orthorhombic CsCuSe₃Th in Cmcm, #63
functional: r²SCAN+rVV10
E_form: -1.56 eV per atom

orthorhombic PtRb₂Se₂ in Immm, #71
functional: vdW-DF-cx
mean atomic volume: 28.6 A^3/atom

trigonal Cl₆HgRb₂V in P3̄m1, #164
functional: r²SCAN+U
maximum local magnetic moment: 2.51 μ_B
J_s: 0.00 T
FM stabilisation energy against the most favourable competing order: -1 meV per magnetic atom

orthorhombic F₄Li₂Mg in Cmmm, #65, no spin
functional: r²SCAN+rVV10
mean atomic volume: 9.9 A^3/atom